Computed values

Crystal; Case; Method; Remark; Thermodynamic charge-state transition energy (+2/0) measured from the valence band top of amorphous InGaZnO₄ [eV]
oxygen vacancy near the a-SiO₂/a-InGaZnO₄ interface (model 2); 6.4 Å into the amorphous InGaZnO4 from interface 2, at a site bonded to 2 Ga + 1 In + 1 Zn; HISS; "one site in one model; one charge is only metastable; the glass itself may hold the carrier; includes a wider rearrangement of the stack; not converged with the cell's size; a lower structure may be missing; the same calculation in HSE06 missed its lab check"; 3.98